Computed values

crystal; space group; system; method; remark; result
(101) surface of α-cristobalite SiO2 with 4.9 Q³ silanols/nm²; -; "band of the O-H stretch of weakly hydrogen-bonded OH bonded to Si (the 3rd highest in wavenumber of 3 such; one mode per cell) at the reacting site after the step Hf-O-H* + ZrCl4 → Hf-O-ZrCl3* + HCl (earlier: HfCl4 binds at O-H and loses Cl as HCl, then H2O replaces the grafted group's Cl with OH, releasing HCl (three times)), 1.6 nm² surface cell"; rev-vdW-DF2; "not checked against measurements; the product may have lower forms"; infrared intensity (per cell, field normal to the surface) 190 km/mol
m-HfO2(001)/a-SiO2 heterostructure; -; "O atom (bonded to 2 Si at 1.64 to 1.66 Å and 1 Hf at 2.64 Å; 3.7 Å from the defect's centre; 1.1 Å into the amorphous SiO2 from the interface) at an O vacancy with added 2 H (charge 0; 0.3 Å into the amorphous SiO2 from the interface) in a stack"; HSE06 hybrid DFT; "one small model of the interface; atoms move off their sites"; intrinsic-atomic-orbital (IAO) charge of O (ground state) -0.90 e
(211) twin boundary in θ-CuAl2 with Zn at the Cu site; -; 1.36 solute atoms/nm²; r2SCAN + Landauer transport; "this method missed its lab check on pure metals' clean boundaries; may include another fault beside the boundary; may not be converged"; "specific resistance added to the clean boundary's 0.007 fΩ m²; specific resistance 0.921 fΩ m²; mean electron reflection probability 46.7 %; Landauer conductance per area 0.5069 ×10¹⁵ S/m²"
fluorinated (-111) surface of monoclinic HfO2 with 18.3 F atoms per nm²; -; ligand transfer F* + SnCl2 → Cl* + SnFCl, which hands Cl to a top Hf atom (originally bonded to 5 F and 3 O), 1.31 nm² supercell; rev-vdW-DF2//r2SCAN+rVV10; "r2SCAN+rVV10 missed its lab check on barriers; a lower path may exist; the barrier may be largely the molecule's release from another site; the products lie above the transition state; the saddle covers only part of the step; the starting site has a lower form; the surface is metastable, as it has a lower form"; "activation barrier (from the adsorbed state) 0.82 eV; transition-state energy (relative to the separated reactants) -0.04 eV"
bixbyite indium(III) oxide; Ia-3; Al_In–W_In pair, charge +3, C1 symmetry, local vibrational mode: the only one found about its light atoms, mainly a stretch of O-Al; PBEsol at r2SCAN's lattice; its lab check passed, but had no case like this; harmonic wavenumber 644 cm-1
decomposition of surface-bound HCOOH to surface-bound COOH and H on Ru(0001) with 5.9 coadsorbed CH3 per nm²; -; supercell area of 1.02 nm²; optB88-vdW//rev-vdW-DF2; not checked against measurements; reaction energy (each species adsorbed separately) -0.80 eV
h-boron nitride; -; Be_B–V_N pair, +2 charge state, lattice parameters fixed at experimental values; r2SCAN meta-GGA; -; "Bader charge of B (mean over 2 atoms 3.5 Å from the defect's centre) 2.21 e; Bader charge of B (one atom 3.6 Å from the defect's centre) 2.21 e; Bader charge of B (one atom 3.8 Å from the defect's centre) 2.21 e; Bader charge of B (one atom 4.1 Å from the defect's centre) 2.22 e"
Ta substituting for Al at the Σ3 (111)[1-10] symmetric tilt grain boundary in CsCl-type NiAl; -; 1.76 solute atoms/nm²; r2SCAN + Landauer transport; "this method missed its lab check on pure metals' clean boundaries; may not be converged"; "specific resistance added to the clean boundary's 0.537 fΩ m²; specific resistance 1.24 fΩ m²; mean electron reflection probability 57.2 %; Landauer conductance per area 0.4626 ×10¹⁵ S/m²"
clean Ge(100)-p(2×2) surface with asymmetric dimers; -; "N atom (in C6H18N3Sn; bonded to 2 C and Sn, and to Ge of the surface; one of 2 alike) of the adsorbed product of the step Sn(NMe2)4 → Sn(NMe2)3* + NMe2*, areal coverage of 0.78 per square nanometer"; PBEsol ΔSCF on r2SCAN+rVV10 geometries; "its lab check passed, but had no case like this; the product may have lower forms"; core-level N 1s binding energy (from the vacuum level of the adsorbate-free surface, calibrated to one measured line) 404.05 eV
the reaction N2H4* → 2 NH2* on Mo(321) precovered with 1.2 C6H6 per nm²; -; 1.67 nm² cell; optB88-vdW//rev-vdW-DF2; "the same calculation in rev-vdW-DF2 missed its lab check on clean surfaces' barriers; no saddle was found on the path; the clean surface's cell may differ in width"; energy of the proposed path's top less that on the clean surface, both relative to the gas 0.05 eV
clean GaN(10-10) surface; -; O atom (bonded to C, and to Ga of the surface) of intact adsorbed CoCp(CO)2, areal coverage of 1.01 per square nanometer; r2SCAN ΔSCF on r2SCAN+rVV10 geometries; not checked against measurements; "core-level O 1s binding-energy shift (relative to O bonded to C in gaseous CoCp(CO)2) -2.22 eV; initial-state part of the O 1s shift (relative to O bonded to C in gaseous CoCp(CO)2) -0.43 eV; final-state (screening) part of the O 1s shift (relative to O bonded to C in gaseous CoCp(CO)2) -1.79 eV"
Mo3Si; Pm-3n; Ge migration by the vacancy mechanism, on Mo's site, paired with a vacancy of Mo; r2SCAN meta-GGA; "not checked against measurements; an upper bound; activation energies built on it missed their lab check"; "migration barrier (in all three dimensions) 2.19 eV; top of the highest hop in which the guest moves (above the lowest guest-vacancy pair) 0.68 eV"
clean AlN(10-10) surface; -; "C atom (bonded to 3 H and N; one of 4 alike) of intact adsorbed Hf(NEtMe)4, areal coverage of 0.59 per square nanometer"; r2SCAN+rVV10; "partly dissociated, with a bond stretched by over 18%; at best metastable, as a reacted form is lower"; "shortest bond length C-H 1.08 Å; longest bond length C-H 1.12 Å; bond length C-N 1.47 Å; height above the adsorbate-free surface's top heavy atom 2.2 Å"
IrO2 (iridium dioxide); P42/mnm; migration of the chlorine interstitial, Cl sitting on an O site, O displaced, slowest direction, in-plane (001); r2SCAN + harmonic transition-state theory; "not checked against measurements; one saddle of the network is mostly a move of host atoms, with an assumed prefactor; an unconverged hop may be higher; a lower path may have been missed; most of the impurity would be trapped at vacancies, so a measured diffusivity would be lower; reaching this path from the most stable site may cost more"; "log10 of the diffusivity in m²/s (100 °C) -21.1; log10 of the diffusivity in m²/s (400 °C) -15.2; log10 of the diffusivity in m²/s (800 °C) -12.6; activation energy of diffusion (Arrhenius slope at 400 °C) 0.96 eV; log10 of the diffusion prefactor D0 in m²/s (400 °C) -8.0"
adsorbed Si2H6 on the silicon-terminated (10-12) surface of NbSi2 already bearing 3.9 N(CH3)2 per square nanometer; -; supercell area of 1.53 nm²; optB88-vdW//rev-vdW-DF2; "the same calculation in rev-vdW-DF2 missed its lab check on clean surfaces; the layer rearranges into a higher form than its reference, and a lower one may exist; an adsorbed state may be short-lived; it may split as it lands"; change in adsorption energy from the clean surface (positive if weaker) 0.59 eV
alpha-Al2O3; R-3c; La on Al's site next to a vacancy of O, charge +1, spin 1/2, about C1 symmetry, nucleus: O with 4 Al at 1.87 to 1.98 Å, 3.3 Å from the atom with the most spin; PBEsol on HSE06 geometries; -; "isotropic ¹⁷O hyperfine coupling a -38.8 MHz; axial ¹⁷O hyperfine coupling b (A∥ = a + 2b) -6.22 MHz; quadrupole coupling eQVzz/h of ¹⁷O 1.99 MHz; net spin on the atom (in its Voronoi cell) 0.058 electrons"
silicon-I; -; As_Si–Pt_Si pair, μ_tot(q = 0) = 1 μB, μ_tot(q = -1) = 2 μB; r2SCAN meta-GGA; "the spin is unsure; one charge would lose its carrier to a band; such barriers missed their lab check, and real ones can be far lower"; "classical capture barrier from the configuration-coordinate curves (electron capture at charge 0) 0.03 eV; Marcus capture barrier (electron capture at charge 0) 0.03 eV; Marcus capture barrier (hole capture at charge -1) 1.32 eV"
initially bare Si0.5Ge0.5(100), with buckled dimers (p(2×2)), after adsorbing 6.5 O per nm²; -; removal of one surface atom as GeO(g), 1.23 nm² cell; RPBE//r2SCAN+rVV10; "not checked against measurements; a rebuilt layer, which a real surface needn't reach; an upper bound; one random arrangement of the alloy"; removal energy (at the easiest site found, with any ligands taken from the surface) 3.08 eV
outward diffusion of O at the Pd(111) surface; -; the most weakly bound atom of an adsorbed layer of 5.0 O atoms/nm² (3 per cell), with the others left on the surface, from its most stable site 2.15 to 4.3 Å deep to that up to 2.15 Å deep; r2SCAN+rVV10 + harmonic transition-state theory on rescaled rev-vdW-DF2 geometries and vibrations; not checked against measurements; "log10 of the rate constant in s⁻¹ (200 °C) 2.0; log10 of the rate constant in s⁻¹ (300 °C) 3.9; log10 of the rate constant in s⁻¹ (400 °C) 5.2"
Ir(111) (clean surface); -; ordered monolayer of the alkyne C6H10 (R-C≡CH → RCC* + ½ H2, R = butyl), areal density 3.93 nm⁻², 1-molecule supercell; optB88-vdW on rev-vdW-DF2 geometries; "this kind of calculation missed its lab check; such changes were mostly too negative; noisy by about 0.05 eV"; change in work function on coating -1.85 eV
NiCp adsorbed on Si-terminated NiSi2(111) precovered with 15.6 Ni per nm²; -; 1.15 nm² cell; rev-vdW-DF2; this method missed its lab check on clean surfaces; formation energy (against Ni(s), CH4(g) and H2(g)) 4.69 eV
graphene (free-standing) with a divacancy whose 4 rim atoms are O instead of C, plus one Se atom; -; -; rev-vdW-DF2 on r2SCAN+rVV10 geometries; "r2SCAN+rVV10 missed the one such barrier measured; bonds of the sheet break open; the atom probably desorbs more easily than it passes; partly strain, at r2SCAN+rVV10's lattice constant"; barrier to pass through the sheet from where it lands 2.07 eV
fluorinated (10-10)-oriented wurtzite ZnO, fluorine areal density 11.9×10¹⁴ cm⁻²; -; ligand transfer F* + SiH2Cl2 → Cl* + SiH2FCl, which hands Cl to a top Zn atom (originally bonded to 4 F and 1 O), 1.34 nm² supercell; transition-state theory on RPBE//r2SCAN+rVV10; "r2SCAN+rVV10 missed its lab check on barriers; the surface is metastable, as it has a lower form"; "log10 of the rate of crossing the barrier in s⁻¹ (from the gas at 1 Torr, per free site, 150 °C) -12.1; log10 of the rate of crossing the barrier in s⁻¹ (from the gas at 1 Torr, per free site, 250 °C) -9.6; log10 of the rate of crossing the barrier in s⁻¹ (from the gas at 1 Torr, per free site, 350 °C) -7.9"
cubic zinc sulphide; -; La_i, most stable configuration on the diffusion path; DD-r2SCAN; not checked against measurements; "relaxation volume (charge +3, Fermi level at the valence band top) 45.8 Å³; relaxation volume (charge +3, Fermi level at the conduction band bottom) 75.5 Å³"
TiO2(101) (anatase, clean surface); -; "etch step *OH + *OH → *O + H2O(g) (H2O forming from OH and a neighbouring OH; once the site has reacted with 2 HBr), cell area 1.16 nm²"; r2SCAN+rVV10; the initial surface may have a lower form; "highest occupied level of the slab (before the step, relative to vacuum) -7.52 eV; lowest unoccupied level of the slab (before the step, relative to vacuum) -5.54 eV"
gaseous TaCl5(OH2); -; name: aquapentachlorotantalum; binary-encounter-Bethe (BEB) theory on G0W0 levels//ωB97X-D3(BJ); not checked against measurements; "electron-impact ionization rate coefficient (Maxwellian electrons, kT = 2 eV) 4.5e-16 m³/s; electron-impact ionization rate coefficient (Maxwellian electrons, kT = 3 eV) 4.4e-15 m³/s; electron-impact ionization rate coefficient (Maxwellian electrons, kT = 5 eV) 3.2e-14 m³/s; electron-impact ionization rate coefficient (Maxwellian electrons, kT = 10 eV) 1.7e-13 m³/s"
beta-Si3N4; P63/m; Hf on Si's site next to Si on N's site, charge 0, spin 1/2, on the N site with 3 Si at a mean 1.74 Å, about C1 symmetry, nucleus: N with 3 Si at 1.71 to 1.72 Å, 3.87 Å from the atom with the most spin; DD-PBE0 on HSE06 geometries; -; "isotropic ¹⁴N hyperfine coupling a 12.8 MHz; axial ¹⁴N hyperfine coupling b (A∥ = a + 2b) 1.22 MHz; quadrupole coupling eQVzz/h of ¹⁴N -2.17 MHz; net spin on the atom (in its Voronoi cell) 0.025 electrons"
gas-phase ion-pair formation e⁻ + IrCp(CO)(thf) → IrCp(CO)⁻ + THF⁺ + e⁻; -; thf: tetrahydrofuran; B2GP-PLYP-D3(BJ)//ωB97X-D3(BJ); not checked against measurements; thermochemical threshold energy at 0 K 8.90 eV
ZrSiO4; I41/amd; P on Si's site next to P on Si's site, charge +1, spin 1/2, about Cs symmetry; PBEsol on HSE06 geometries; this charge is never the stable one; "net spin on all the O atoms 0.21 electrons; net spin on all the P atoms 0.01 electrons; net spin on all the Si atoms 0.02 electrons; net spin on all the Zr atoms 0.76 electrons"
a-In-Zn-O (cation ratio In:Zn = 2:1); -; "O atom (bonded to 1 In and 2 Zn; 3.16 Å from the defect) at an O vacancy holding one H (charge +1; as H on metal; the missing O was bonded to 3 In and 1 Zn; nearest metals In at 2.0 Å, Zn at 2.2 Å, In at 2.2 Å, In at 2.7 Å and Zn at 3.3 Å)"; LAK on r2SCAN geometries; "such values missed their lab check; a learned potential made the glass"; quadrupole coupling C_Q of ¹⁷O -1.90 MHz
gaseous BCl2(PH3); -; name: dichloro(phosphine)boron; G0W0@ωB97X-D3(BJ)//ωB97X-D3(BJ); not checked against measurements; "binding energy of occupied level 7 (counted from the highest, with levels of like energy grouped) 14.2 eV; binding energy of occupied level 8 (counted from the highest, with levels of like energy grouped) 14.9 eV; binding energy of occupied level 9 (counted from the highest, with levels of like energy grouped) 15.3 eV; binding energy of occupied level 10 (counted from the highest, with levels of like energy grouped) 15.8 eV; binding energy of occupied level 11 (counted from the highest, with levels of like energy grouped) 16.5 eV; binding energy of occupied level 12 (counted from the highest, with levels of like energy grouped) 16.9 eV"
HfZrO4 (HZO); Pc; La_Hf–W_Hf pair, polar orthorhombic phase, Hf and Zr in alternate (001) planes, charge -1, spin 1, about C1 symmetry, nucleus: W with 7 O at 2.02 to 2.19 Å, part of the defect and with the most spin; r2SCAN on HSE06 geometries; "transition-metal guests' couplings missed their lab check; the orbital term is left out, and may be large; the isotropic part lacks core polarization; in a test radical the isotropic part was over 25% off the all-electron value"; axial ¹⁸³W hyperfine coupling b (A∥ = a + 2b) 6.89 MHz